Computed values

| crystal | symmetry | theory | result |
|---|---|---|---|
| Co₂Zn | #12 | DFT (r2SCAN) | ⟨q_Bader⟩(Co) -0.04 e; ⟨q_Bader⟩(Zn) 0.08 e |
| RaAgAmTe₃ | #63 | r2SCAN+rVV10 | ⟨q_Bader⟩(Ag) 0.02 e; ⟨q_Bader⟩(Ra) 1.45 e; ⟨q_Bader⟩(Am) 1.47 e; ⟨q_Bader⟩(Te) -0.98 e |
| Pd₃Au | #44 | DFT (r2SCAN) | ⟨q_Bader⟩(Pd) 0.04 e; ⟨q_Bader⟩(Au) -0.11 e |
| CaLa₆Se₈ | #225 | r2SCAN+rVV10 | ⟨q_Bader⟩(Ca) 1.47 e; ⟨q_Bader⟩(La) 1.65 e; ⟨q_Bader⟩(Se) -1.42 e |